First-principles data

DFT-r2SCAN predicts that the (101) surface of ErCo2B2 [I4/mmm] (ending in B over Co) has a γ_surf of 2.8 J/m^2.
DFT-HSE06 predicts that the (0001) surface of BiTa7O19 [P-6c2] (ending in half a plane of O over O, from the bulk band edges) has an ionization energy of 10.2 eV.
DFT-r2SCAN predicts that a defect pair of Mg on the Hf site and Y on the Zr site in ordered Hf0.5Zr0.5O2 [Pc, No. 7] (ordered alloy) has an ε(-1/-3) − Ev of 0.53 eV.
DFT-r2SCAN gives the (10-1) surface of Sc6PS5 [C2/m] (ending in Sc6PS5 over Sc6PS5) an electron work function of 2.8 eV.